Si vacancy near the interface of pseudomorphic Si0.75Ge0.25 on Si(001), d = 3.4 Å into Si from interface 1, 4 bonded Si neighbours; TASK (remark: one site in one model; a nearby site is lower; a lower state of another sort isn't counted; the same calculation in HSE06 missed its lab check); (0/-1) charge transition level above the VBM of Si0.75Ge0.25: 0.36 eV
Si₂Ge≡Si• centre near the interface of SiO2 on Si0.75Ge0.25(110) pseudomorphically strained to Si, at a depth of 0.9 Å in the Si0.75Ge0.25 from interface 2; HISS (remark: one site in one model; the same calculation in HSE06 failed its lab check on Si and SiC); (+1/0) charge transition level above the VBM of Si0.75Ge0.25: 0.03 eV